DFT results

| formula | space group | case | method | remark | average electron effective mass [m0] | expt. |
|---|---|---|---|---|---|---|
| MgSnO₂ | P2₁/m, monoclinic | -0.5% axial strain in the [010] direction | revPBE+D3(BJ) | - | 0.59 | - |
| HfGeO₄ | I4₁/a, tetragonal | (001) in-plane biaxial strain of +3%, no out-of-plane cell relaxation | rev-vdW-DF2 | doubtful | 0.76 | - |
| ordered Ge₀.₁₂₅Si₀.₈₇₅C | R3m, rhombohedral | - | DFT (PBE) | - | 0.30 | - |
| LuAlZr2O7 | Imma | - | DFT (PBEsol) | - | 0.41 | - |
| NaTlZn₂F₆ | Pmm2, orthorhombic | 5 GPa | WC | - | 0.59 | - |
| Al₂B₂N₃P | Pmm2, orthorhombic | - | SCAN | - | 0.45 | - |
| baddeleyite (ZrO₂) | - | +2.25% biaxial strain parallel to (001) | DFT (PBE) | - | 1.76 | - |
| ordered W₀.₂₅Mo₀.₇₅O₂ | Pmm2, orthorhombic | - | rev-vdW-DF2 | - | 0.65 | - |
| ordered PbZr₀.₅Ti₀.₅O₃ | P4/mmm, tetragonal | - | mBJ | doubtful | 1.00 | - |
| SrPbZr₂O₆ | Pmm2, orthorhombic | uniaxially strained by -3.6% along [010], zero transverse strain | DFT (PBE) | doubtful | 1.31 | - |
| S | P3₁21, trigonal | - | DFT (r2SCAN) | doubtful: it relaxed to a cell whose proportions differ from the given one's by over 8% | 1.48 | - |
| ordered Sn₀.₇₅Si₀.₂₅O₂ | P2/m, monoclinic | - | DFT (r2SCAN) | - | 0.25 | - |
| ZrMo₂O₈ | - | freestanding sheet, uniaxially strained in-plane by +1.6%, normal to a shortest lattice vector | DFT (PBEsol) | - | 0.64 | - |
| Be₃ZnO₄ | Amm2, orthorhombic | - | DFT (PBE) | - | 0.47 | - |
| YNbO₄ | P2₁, monoclinic | - | DFT (PBE) | - | 1.99 | - |
| CaAsTe₃ | R3̄, rhombohedral | - | PBE+D3(BJ) | - | 0.32 | - |
| BaPbO₃ | Imma, orthorhombic | -0.5% axial strain in the [100] direction | DFT (r2SCAN) | doubtful: the gap is so narrow that the bands may be inverted | 0.53 | - |
| Cs3Bi | Fm-3m | on the lattice of Cs3Sb | DFT (r2SCAN) | - | 0.17 | - |
| SrAl₂TiO₆ | R32, rhombohedral | - | LAK | - | 1.29 | - |
| ordered Na₀.₅Li₀.₅Se | P3m1, trigonal | - | DFT (PBEsol) | doubtful: the gap is so narrow that the bands may be inverted | 0.19 | - |
| PbSiCTe | R3m, rhombohedral | - | DFT (PBE) | doubtful: the gap is so narrow that the bands may be inverted | 0.27 | - |
| ordered Mg₂Sn₀.₅Si₀.₅O₄ | P2/m, monoclinic | - | DFT (PBE) | - | 0.35 | - |
| HfSnSi₂O₈ | P3, trigonal | - | DFT (r2SCAN) | - | 1.00 | - |
| natrite (Na₂CO₃) | - | (100) in-plane biaxial strain of +3.6%, no out-of-plane cell relaxation | DFT (PBE) | - | 0.61 | - |
| YIn₂N₃ | C2/c, monoclinic | -3% biaxial strain parallel to (001) | DFT (PBEsol) | - | 0.15 | - |
| Os₂Si₃ | P4̄c2, tetragonal | - | DFT (PBEsol) | - | 0.32 | - |
| β-Si₃N₄ | P6₃/m, hexagonal | -0.5% axial strain in the [0001] direction | GFN1-xTB (tight binding) | - | 1.24 | Si3N4 (amorphous): electron mass 0.5 m_e (film, approximate value) |
| KCoO₂ | Cmme, orthorhombic | +1% biaxial strain parallel to (001) | DFT (LDA) | doubtful | 2.95 | - |
| trigonal Se | P3221 | +6.75% shear strain between [1-100] and [0001] | DFT (LDA) | doubtful: the gap is so narrow that the bands may be inverted | 0.08 | - |
| BeCd2HgTe4 | Pm | +1.5% biaxial strain in the (010) plane | DFT (PBE) | - | 0.06 | - |
| Cs₃LuBr₆ | Fm3̄m, cubic | 1.5 GPa | DFT (PBEsol) | - | 0.36 | - |
| Ga₃Al₄P₂As₅ | Cm, monoclinic | -2% biaxial strain parallel to (010) | DFT (PBEsol) | - | 0.33 | - |